{"formula": "cuprite cuprous oxide", "xc": "HSEsol", "calculated direct gap Eg,dir [eV]": 2.051, "measured": "band gap = 2.17 eV (0 K)"}
{"formula": "Ga2InAlO6", "sg": "#146", "xc": "DFT (PBEsol)", "Voigt–Reuss–Hill shear modulus [GPa]": 89.72, "aggregate Young's modulus Y (VRH) [GPa]": 234.9, "largest normal-mode wavenumber at the simulation cell's Brillouin-zone center [cm^-1]": 662.8, "mixing energy relative to InGaO3 and AlGaO3 in the R3c structure [meV/atom]": 20.34, "Poisson's ratio (Voigt–Reuss–Hill average)": 0.309, "longitudinal wave velocity of the polycrystalline aggregate [km s⁻¹]": 7.246}